gaseous Si(O)H (name: hydridooxosilicon) was studied in binary-encounter-Bethe (BEB) theory on G0W0 levels//ωB97X-D3(BJ) (remark: not checked against measurements), where its total electron-impact ionization cross section at 10 eV equals 0.00388 Å², its total electron-impact ionization cross section at 12 eV equals 0.166 Å², its total electron-impact ionization cross section at 15 eV equals 0.849 Å², its total electron-impact ionization cross section at 20 eV equals 2.08 Å², its total electron-impact ionization cross section at 30 eV equals 3.75 Å² and its total electron-impact ionization cross section at 50 eV equals 5.07 Å².
Within DFT (r2SCAN), an H atom (neighbours Ga at 1.68 Å (which has 4 O), Zn at 1.79 Å (4 O); nearest O at 2.38 and 2.46 Å) at an O vacancy with one H 2.3 Å away (charge -1; as H on metal; the missing O was bonded to 2 In and 2 Zn; the metals nearest to the vacant site are Zn at 1.6 Å, In at 1.8 Å, Zn at 1.9 Å, In at 2.3 Å and Ga at 3.4 Å) in amorphous InGaZnO4 quenched at 270 K/ps (remark: such values missed their lab check, which had only other elements; a learned potential made the glass; it may ionize in a larger cell; metals trap two of the electrons, and in HSE06 such forms are almost never as stable as charge +1) is found to have a quadrupole coupling C_Q of ²H of 0.068 MHz and a field-gradient asymmetry η of 0.09.
Within LAK ΔSCF on r²SCAN geometries, an O atom (neighbours Ga at 1.85 Å (which has 5 O), Ga at 1.90 Å (5 O), Ga at 1.94 Å (4 O); 2.62 Å from the defect) at interstitial H (charge -1; as H on metal; nearest metals Ga at 1.7 Å, Ga at 1.8 Å, Ga at 2.6 Å, Ga at 2.9 Å and Ga at 3.2 Å) in amorphous Ga2O3 (remark: not checked against measurements; a learned potential made the glass; usually not the lowest form at this charge; without the cell's charged background, about 0.2 eV higher per unit of positive charge) is found to have a core-level O 1s binding-energy shift (relative to its element's mean in the defect-free film) of -0.69 eV.
Within B3LYP-D4/C-PCM, the second transition state in the aqueous oxidation of the Si-Si bond of SiH2(SiH3)-SiH3 (a cluster model of silicon) by HO2⁻ (no further explicit waters, etchant at 1 mol/L, multistep oxidation; at this point: Si-O forms and Si-O breaks) is found to have a Si-Si distance (bond to the leaving group) of 2.323 Å, a magnitude of the imaginary frequency of 52 cm-1, a Si-O distance (forming bond) of 2.610 Å and an angle between the forming bond and the bond to the leaving group of 62 degrees.
Within TASK, missing N atom near the interface of an Al2O3 film on Al0.25Ga0.75N(0001) (3.5 Å into Al0.25Ga0.75N from interface 2, N-face Al0.25Ga0.75N (000-1) / Al2O3, 4-fold Ga coordination) (remark: one site in one model; the same calculation in HSE06 missed its lab check) is found to have a transition level above valence band of Al0.25Ga0.75N (+1/-1) of 2.90 eV.
Within DFT (r2SCAN), the point defect Tc_Ge in rutile germanium(IV) oxide (#136) (μ_tot(q = +2) = 1 μB, μ_tot(q = +1) = 2 μB) (remark: this method missed its lab check) is found to have a transition level above valence band (+2/+1) of 0.05 eV and a transition level below conduction band (+2/+1) of 2.45 eV.
P42/nmc tetragonal Hf0.5Zr0.5O2 containing 3.12% barium and 6.25% tantalum on the metal sites (0 GPa, Zr15Hf14Ta2BaO64 quasirandom supercell, single configuration) was studied in DFT (r2SCAN) (remark: not checked against measurements; the tetragonal cell is distorted, and is tetragonal only on average), where its shortest edge of the pseudocubic cell equals 5.101 Å, its middle edge of the pseudocubic cell equals 5.114 Å and its longest edge of the pseudocubic cell equals 5.309 Å.
An O atom (in C9H21O3Ti; bonded to C and Ti, and to Zn of the surface; one of 2 alike) of the adsorbed product of the step Ti(OiPr)4 → Ti(OiPr)3* + OiPr* on unfunctionalized (10-10) face of ZnO in the wurtzite structure (adsorbate coverage of 0.75 per nm²) was studied in HSE06 ΔSCF on r²SCAN+rVV10 geometries (remark: not checked against measurements; the product may have lower forms), where its core-level O 1s binding-energy shift (relative to O bonded to C and Ti in gaseous Ti(OiPr)4) equals 0.16 eV.